Calculated properties

1. wurtzite GaN, defect pair of a S substitutional on N and a vacant Ga site (S_{N}–Va_{Ga}), charge +1, spin 3/2, about C3v symmetry, nucleus: Ga with 4 N at 1.94 to 1.95 Å, 3.49 Å from the atom with the most spin, mean of 3 alike: HSE06 (remark: the ground state is unsure; the isotropic part lacks core polarization) ⁶⁹Ga A-tensor eigenvalue of least magnitude -1.94 MHz, intermediate-magnitude principal value of the ⁶⁹Ga hyperfine tensor -2.45 MHz, largest-magnitude principal value of the ⁶⁹Ga hyperfine tensor -2.58 MHz